DFT results

the reaction CH3* → CH2* + H* on N-terminated ε-TaN(10-11) / RPBE//rev-vdW-DF2 / activation barrier from the adsorbed reactant: 0.72 eV
loss of one F atom from adsorbed AlH(CH₃)₂F to the surface, forming AlH(CH₃)₂* and F*, on Al-terminated Al₃Ti(110) / rev-vdW-DF2 (remark: this method missed its lab check) / activation barrier from the adsorbed reactant: 0.38 eV
AlHI₂(a) → AlHI(a) + I(a) on RhAl(110)-Al/Rh / r2SCAN+rVV10//rev-vdW-DF2 (remark: the same calculation in rev-vdW-DF2 missed its lab check; a bond is so stretched that an adsorbate may be little more than its pieces) / activation barrier from the adsorbed reactant: 0.16 eV
dissociation of adsorbed CH₂NH₂ into adsorbed CHNH₂ and H on Ru(0001) / optB88-vdW//rev-vdW-DF2 (remark: the same calculation in rev-vdW-DF2 missed its lab check) / activation barrier from the adsorbed reactant: 0.35 eV
SiH₄* → SiH₃* + H* on the Si-terminated (101̄1) surface of hexagonal MoSi₂ / rev-vdW-DF2 (remark: this method missed its lab check; the saddle is mainly another motion than the bond's breaking) / activation barrier from the adsorbed reactant: 0.27 eV / energy of the transition state relative to the gas-phase reactant: 0.04 eV
dissociation of adsorbed HCOOH into adsorbed COOH and H on Mo(111) / optB88-vdW//rev-vdW-DF2 (remark: the same calculation in rev-vdW-DF2 missed its lab check) / activation barrier from the adsorbed reactant: 0.45 eV / energy of the transition state relative to the gas-phase reactant: -1.32 eV
bond scission in MoO(HCl)(NH)* to give MoO(NH)* and HCl* on a β-Mo₂N(001) slab terminated by Mo and N atoms / RPBE//rev-vdW-DF2 (remark: the barrier may be far too high, as the path may not begin at the reactant's lowest pose; only an estimate, as no saddle converged) / activation barrier from the adsorbed reactant: 0.94 eV
the reaction CCH2CH2CCCH2CHC* → CCH2CH2C* + CCH2CHC* on Ir(211) / optB88-vdW//rev-vdW-DF2 (remark: the same calculation in rev-vdW-DF2 missed its lab check) / activation barrier from the adsorbed reactant: 1.46 eV
CH₃CNC(CH₃)NC(CH₂)CH₂* → CH₂C(CH₂)NC(CH₃)NCCH₂* + H* step on the Ni-terminated δ-Ni₂Si(100) slab (axes b < a < c) / r2SCAN+rVV10//rev-vdW-DF2 (remark: the same calculation in rev-vdW-DF2 missed its lab check) / activation barrier from the adsorbed reactant: 0.69 eV
reaction Ni(dmap)2* → Ni(CH3N(CH3)CHCH(CH3)O)(dmap)* + H* on Si-terminated NiSi2(111), dmap: 1-dimethylamino-2-propoxide / r2SCAN+rVV10//rev-vdW-DF2 (remark: the same calculation in rev-vdW-DF2 missed its lab check) / activation barrier from the adsorbed reactant: 2.17 eV / energy of the transition state relative to the gas-phase reactant: 0.45 eV
Al(CH₃CH(CH₂)CH₃)2* → Al(CH₃CH(CH₂)CH₃)* + CH₃CH(CH₂)CH₃* on the Al/Ni-terminated NiAl(110) surface / rev-vdW-DF2 (remark: this method missed its lab check; the saddle has no imaginary mode on a rigid slab) / activation barrier from the adsorbed reactant: 0.48 eV
dissociation of adsorbed SiCl₂ into adsorbed SiCl and Cl on Rh(111) / RPBE//rev-vdW-DF2 / activation barrier from the adsorbed reactant: 0.15 eV / energy of the transition state relative to the gas-phase reactant: -2.37 eV
reaction Ti(N(CH3)2)2Cl2* → Ti(CH3NCH2)(N(CH3)2)Cl2* + H* on Si-terminated C54-TiSi2(111) / r2SCAN+rVV10//rev-vdW-DF2 (remark: the same calculation in rev-vdW-DF2 missed its lab check; the barrier may be too low, as DFT didn't follow the whole path) / activation barrier from the adsorbed reactant: 1.31 eV / energy of the transition state relative to the gas-phase reactant: -0.54 eV
loss of one H atom from adsorbed CH₃CC to the surface, forming CH₂CC* and H*, on Al-terminated Al₃Ta(110) / RPBE//rev-vdW-DF2 / activation barrier from the adsorbed reactant: 1.58 eV
cyclo[CH(SiCl₂)CHCHCHCH](ads) → cyclo[CH(SiCl)CHCHCHCH](ads) + Cl(ads) over Si-terminated NbSi₂ (101̄2) / rev-vdW-DF2 (remark: this method missed its lab check) / activation barrier from the adsorbed reactant: 0.12 eV
CH₃CH₂CH₂CH* → CH₃CH₂CH₂C* + H* on Ru/Si-terminated RuSi(110) with the CsCl structure / optB88-vdW//rev-vdW-DF2 (remark: the same calculation in rev-vdW-DF2 missed its lab check) / activation barrier from the adsorbed reactant: 0.20 eV